Computed values

1. gaseous Mo(PH3), name: (phosphine)molybdenum: ωB97M-V//ωB97X-D3(BJ) (remark: a species has a lower, rearranged form) Mo 5s share of the orbital emptied by vertical ionization 70 %, Mo 4d share of the orbital emptied by vertical ionization 10 %, P 3p share of the orbital emptied by vertical ionization 7 %, P 3s share of the orbital emptied by vertical ionization 6 %, share of the orbital emptied by vertical ionization that lies outside the free atoms' occupied shells 8 %, root-mean-square radius of the orbital emptied by vertical ionization 2.2 Å